Calculated properties

At the GGA-PBEsol level, In2AlGaN3As in Cm (remark: doubtful: the cell and its end members may not have kept one structure) shows an enthalpy of mixing ΔH_mix from the Cm end members In2Ga2N3As and In2Al2N3As of 1.263 meV atom⁻¹.